Calculated properties

r2SCAN meta-GGA predicts that Cr at the Si position in zinc-blende Ge$_{0.5}$Si$_{0.5}$ (space group F$\bar{4}$3m, no. 216) has a distance from the Cr atom to its nearest neighbour, Ge (charge 0) of 2.43 Å, a displacement of the Cr atom from the lattice site (charge 0) of 0.14 Å, a distance from the Cr atom to its nearest neighbour, Ge (charge -1) of 2.42 Å and a displacement of the Cr atom from the lattice site (charge -1) of 0.04 Å.
r2SCAN meta-GGA predicts that a Cr interstitial in diamond-cubic germanium (space group Fd$\bar{3}$m, no. 227) has a distance from the Cr atom to its nearest neighbour, Ge (charge +1) of 2.54 Å.